DFT results

## monoclinic K2HAsO4·6H2O [Cc]
DFT-r2SCAN results
remark: signs depend on the cell's orientation
ionic contribution to the electro-optic coefficient r51: 1.05 pm/V
ionic contribution to the electro-optic coefficient r31: 0.91 pm/V
ionic contribution to the electro-optic coefficient r33: -1.14 pm/V
ionic contribution to the electro-optic coefficient r13: 0.78 pm/V
ionic contribution to the electro-optic coefficient r23: 0.61 pm/V
ionic contribution to the electro-optic coefficient r53: 0.40 pm/V